Br loss from SiBrCl₃* to give SiCl₃* and Br* on the Si-terminated (210) facet of TiSi (axis convention b < c < a) by r²SCAN+rVV10//rev-vdW-DF2 (remark: the same calculation in rev-vdW-DF2 missed its lab check) => activation barrier from the adsorbed reactant 0.34 eV, energy of the transition state relative to the gas-phase reactant -0.33 eV
amorphous indium gallium oxide with an atomic In:Ga ratio of 3:1, O atom (bonded to 2 In and 1 Ga; 2.92 Å from the defect) at interstitial H (charge -1; as a hydroxyl; nearest metals In at 2.5 Å, In at 2.7 Å, In at 2.7 Å, In at 2.7 Å and In at 2.8 Å) by DFT-r2SCAN (remark: not checked against measurements; a learned potential made the glass; it may ionize in a larger cell; metals trap two of the electrons, and in HSE06 such forms are almost never as stable as charge +1; without the cell's charged background, about 0.2 eV higher per unit of positive charge; with the core hole its sign may differ) => initial-state O 1s binding-energy shift (relative to its element's mean in the defect-free film) -0.08 eV, initial-state O 1s binding-energy shift (relative to the same atom without the defect) -0.18 eV
amorphous Si₃N₄ functionalized with NH₂ (4.3/nm²) and NH (4.3/nm²), etch step (*N)2SiF2 + HCl(g) → (*N)SiClF2 + *NH (HCl breaking the Si-N back bond; once the site has reacted with 1 HF), attack on the 1.73 Å bond of the Si with pre-reaction bonds to F (1.59, 1.61 Å) and N (1.73, 1.75 Å), in a cell of 1.16 nm² by transition-state theory on HSE06-D3(BJ)//r²SCAN+rVV10 (remark: r2SCAN+rVV10 missed its lab check on barriers; its edge-sharing tetrahedra may be unusually reactive; one patch of a glass that a learned potential made; one site of one small amorphous model; the surface is metastable, as it has a lower form) => log10 of the rate of crossing the barrier in s⁻¹ (from the gas at 1 Torr, per free site, 25 °C) -15.5, log10 of the rate of crossing the barrier in s⁻¹ (from the gas at 1 Torr, per free site, 250 °C) -8.0, log10 of the rate of crossing the barrier in s⁻¹ (from the gas at 1 Torr, per free site, 600 °C) -4.0, log10 of the rate constant of crossing the barrier in s⁻¹ (from the adsorbed state, 25 °C) -11.9, log10 of the rate constant of crossing the barrier in s⁻¹ (from the adsorbed state, 250 °C) -1.9, log10 of the rate constant of crossing the barrier in s⁻¹ (from the adsorbed state, 600 °C) 3.4
gas-phase DEA reaction ReO₃Cl + e⁻ → ReO₃⁻ + Cl by CCSD(T)//ωB97X-D3(BJ) (remark: not checked against measurements; some of this molecule's thresholds have a large triples correction) => thermochemical threshold energy at 0 K 0.65 eV